DFT results

Calculations on TiOsAl2 [F-43m] with LAK yield an electron band mass of 0.36 mₑ.

With DFT (PBEsol), we obtain for Mg2CaSeS2 [Immm, #71] (remark: doubtful) an electron band mass of 0.50 mₑ.

With WC, we obtain for Al5GaP3As3 [P3m1, #156] an electron band mass of 0.35 mₑ.

Calculations on AlAgSiSe4 [I-4, #82] with DFT (PBEsol) yield an electron band mass of 0.20 mₑ.